Simulation summary

compound & system & theory & remark & smallest-magnitude principal value of the ²⁷Al hyperfine tensor [MHz] & ²⁷Al principal hyperfine constant A$_{ii}$ (middle in magnitude) [MHz] & largest-magnitude principal component of A(²⁷Al) [MHz] \\
\hline
sapphire (aluminum(III) oxide) & $\mathrm{C_{O}}$–$\mathrm{Vac_{O}}$ complex, charge +1, spin 1/2, about C1 symmetry, nucleus: Al with 5 O at 1.84 to 2.06 Å and 1 C at 2.08 Å, 2.08 Å from the atom with the most spin & HSE & the isotropic part lacks core polarization & 69.4 & 69.5 & 94.2 \\